{"formula": "ZrCuF₆(001) surface", "sg": "C2/m", "case": "d_slab = 12.4 Å", "xc": "r2SCAN+D3(BJ)-ATM", "electron affinity (EA) [eV]": 7.16}
{"formula": "TiScBa₂O₆", "sg": "Fm-3m", "xc": "DFT-LDA", "density of states within about 0.4 eV of the Fermi energy [states/eV per atom]": 0.675, "largest local spin magnetic moment μ_spin [μB]": 0.000}
{"formula": "Al₄NiLa₂Ge₂(100) surface", "sg": "I4/mmm", "case": "d_slab = 4.2 Å", "xc": "r²SCAN", "⟨dNN⟩ [angstrom]": 2.634, "slab thickness d between the centres of the outermost atoms [angstrom]": 2.755, "shortest interatomic distance [angstrom]": 2.392}
{"formula": "Fe₂Si₃", "sg": "P-3m1", "case": "point defect Ru_{Fe}, 1 out of 18", "xc": "HSE", "density of states within about 0.4 eV of the Fermi energy [states/eV per atom]": 0.411}
{"formula": "CuWTi(100) surface", "sg": "P4/nmm", "case": "d_slab = 6.3 Å", "xc": "GGA-PBEsol", "density of states within about 0.2 eV of the Fermi energy [states/eV per atom]": 1.075}
{"formula": "Pd₂PtFe₃", "sg": "Cmmm", "xc": "GGA-PBEsol", "density of states within about 0.4 eV of the Fermi energy [states/eV per atom]": 0.759, "electron spin polarization in an energy window around EF [%]": -45.72, "largest local spin magnetic moment μ_spin [μB]": 2.951}
{"formula": "AlCr₃Nb₂", "sg": "R-3m", "case": "point defect Cd_{Al}, 1 out of 4", "xc": "GGA-PBEsol", "ΔE_sub [eV]": 2.32}
{"formula": "Ta₅HfC₆", "sg": "P4/mmm", "case": "point defect V_{C}⁰ (site 2 of 4), 48-atom supercell", "xc": "r²SCAN", "density of states within about 0.4 eV of the Fermi energy [states/eV per atom]": 0.291}
{"formula": "ZnMn₂O₆", "sg": "P-31m", "xc": "r²SCAN", "total magnetic moment per atom [μB/atom]": 0.44}
{"formula": "MoCS(010) surface", "sg": "Cmc2₁", "case": "d_slab = 10.1 Å", "xc": "GGA-PBEsol", "vacuum work function [eV]": 4.69}
{"formula": "Fe2Ni7", "sg": "P-31m", "case": "(0001) surface, 12.0 Å film", "xc": "PBEsol+DMFT", "largest long-lived d-shell local moment in the paramagnetic state [μB]": 2.306, "maximum equal-time d-shell moment [μB]": 2.616}
{"formula": "CaRhZn", "sg": "Pnma", "case": "(010) surface, 8.7 Å film", "xc": "r²SCAN", "E_surf [J m-2]": 1.07}